Simulation summary

1. tetragonal RbMgAs (P4/nmm), on the lattice of RbMgSb: r²SCAN (remark: doubtful) hole mass (harmonic mean over directions) 0.872 m_e
2. tetragonal Ag₂CdSnTe₄ (I4̄2m), +1% uniaxial strain along [001]: r²SCAN (remark: doubtful: the gap is so narrow that the bands may be crossed or inverted) calculated smallest direct gap 0.122 eV
3. CI2Se4 (Pna21): LDA hole mass (harmonic mean over directions) 2.003 m_e
4. tetragonal Ir₈Ni (I4/mmm), +1% biaxial strain in the (110) plane: PBEsol volume 14 Å³ per atom
5. β-ytterbium borate: HSE06 onset of strong absorption (10 per μm) 8.326 eV, reflectance at 589 nm 7.194 %, refractive index at 589 nm 1.733, extinction coefficient at 589 nm 0.000, refractive index at 193 nm 1.931, extinction coefficient at 193 nm 0.000; vs measured: YbBO3 (phase not stated): refractive index 1.822 (at 589 nm, greatest principal value)
6. ZnZrF6 (R-3m), on the lattice of CdZrF6: PBEsol elastic Debye temperature 284.0 K
7. rhombohedral MnTeS₂ (R3̄m), -2% biaxial strain in the (0001) plane: PBEsol density of states within about 0.2 eV of the Fermi level 0.660 states/eV per atom, mean Fermi velocity 4.205 10⁵ m/s, spin polarisation near the Fermi level -36.52 %, largest spin moment on one atom 2.017 μB, magnetocrystalline anisotropy per volume (positive for an easy axis) -1.029 MJ/m³, orbital moment of the most magnetic element 0.014 μB
8. rhombohedral Ga₂Al₅P₄Bi₃ (R3m): r²SCAN bulk modulus 63 GPa
9. rhombohedral TiTa₂SiC₄ (R3m): PBEsol+DMFT largest lasting moment of a d shell in the paramagnet 0.016 μB, largest instantaneous moment of a d shell 1.486 μB, mass enhancement of the quasiparticles 1.025
10. HfRu3C (Pm-3m), +1.6% biaxial strain in the (110) plane: PBEsol volume 13 Å³ per atom
11. rhombohedral In₇GaP₅Sb₃ (R3m), +1.5% biaxial strain in the (0001) plane, other dimensions held: HSE06 calculated band gap 0.0 eV
12. Pt7Ag (Fm-3m): HSE12 density of states within about 0.2 eV of the Fermi level 0.738 states/eV per atom
13. monoclinic PtVMoS₆ (Cm): PBEsol+DMFT largest lasting moment of a d shell in the paramagnet 0.216 μB, largest instantaneous moment of a d shell 1.781 μB, mass enhancement of the quasiparticles 1.137
14. tetragonal cesium germanium tribromide (CsGeBr₃) (P4/mmm): PBEsol refractive index at 193 nm 2.018, extinction coefficient at 193 nm 0.647
15. monoclinic GaAlBP₃ (Cm): SevenNet-0 (machine-learned potential) lowest optical phonon at the zone centre (negative if imaginary) 110.4 cm⁻¹
16. cubic ZnCoAl₄O₈ (F4̄3m): PBEsol (remark: without LO-TO splitting) highest zone-center phonon 752 cm⁻¹
17. La4LuZr3Bi2Sb2 (C2): r²SCAN density of states within about 0.4 eV of the Fermi level 1.197 states/eV per atom
18. Zr3Ti2VPd2 (C2): PBEsol+DMFT calculated band gap 0.0 eV
19. tetragonal Sc₄Ga₂O (I4/mmm): OFR2 (remark: doubtful: it includes the strain energy of another functional's geometry) formation energy -1.3 eV per atom
20. tetragonal Y₂Cu₂In (P4/mbm), +0.8% uniaxial strain along [110]: r²SCAN density of states within about 0.2 eV of the Fermi level 0.745 states/eV per atom, energy relative to the unstrained cell 0.374 meV/atom, uniaxial stress, positive in tension 0.642 GPa
21. ScCoC2 (P4/nmm): HSE06 (remark: doubtful: it includes the strain energy of another functional's geometry) formation energy -0.2 eV per atom
22. rhombohedral CeGa (R3̄m): PBEsol (remark: doubtful) density of states within about 0.2 eV of the Fermi level 1.443 states/eV per atom, energy relative to the Cmcm structure 127.0 meV/atom
23. trigonal RuPdCo (P3m1): PET-OMat-S (machine-learned potential) shear modulus (Hill average) 94.30 GPa, Young's modulus (Hill average) 243.6 GPa, elastic constant C11 344.5 GPa, elastic constant C12 136.5 GPa, elastic constant C13 111.2 GPa, elastic constant C33 346.0 GPa
24. Gd3RuO7 (Cmcm), -1.5% biaxial strain in the (010) plane: PBEsol largest spin moment on one atom 6.796 μB, energy relative to the unstrained cell 6.628 meV/atom, mean in-plane stress, positive in tension -5.326 GPa